Calculated properties

Cs<sub>4</sub>Re<sub>6</sub>S<sub>13</sub> (C2/c); an optimally tuned hybrid (PBE-based); tuned SR EXX fraction: 21.9 %; quadratic spread of the Wannier function used to tune the functional: 2.75 Å²
CdI<sub>4</sub>Li<sub>2</sub> (I-42m); an optimally tuned hybrid (PBE-based); tuned SR EXX fraction: 49.0 %; quadratic spread of the Wannier function used to tune the functional: 2.37 Å²
Ag<sub>2</sub>S<sub>2</sub>SeSn (Cmc2<sub>1</sub>); an optimally tuned hybrid (PBE-based); tuned SR EXX fraction: 27.5 %; quadratic spread of the Wannier function used to tune the functional: 2.07 Å²
CuGaSe<sub>3</sub>Zn (Cm); an optimally tuned hybrid (PBE-based); tuned SR EXX fraction: 32.0 %; quadratic spread of the Wannier function used to tune the functional: 2.53 Å²
GeHf<sub>2</sub>O<sub>8</sub>Zr (I-42m); an optimally tuned hybrid (PBE-based); tuned SR EXX fraction: 25.9 %; quadratic spread of the Wannier function used to tune the functional: 1.14 Å²
HfO<sub>4</sub>Sr<sub>2</sub> (P4<sub>2</sub>/ncm); an optimally tuned hybrid (PBE-based); tuned SR EXX fraction: 26.5 %; quadratic spread of the Wannier function used to tune the functional: 1.27 Å²
Mg4Nb2O9 (P-3c1); an optimally tuned hybrid (PBE-based); tuned SR EXX fraction: 28.8 %; quadratic spread of the Wannier function used to tune the functional: 0.93 Å²
GeLu<sub>2</sub>O<sub>5</sub> (C2/c); an optimally tuned hybrid (PBE-based); tuned SR EXX fraction: 29.5 %; quadratic spread of the Wannier function used to tune the functional: 1.19 Å²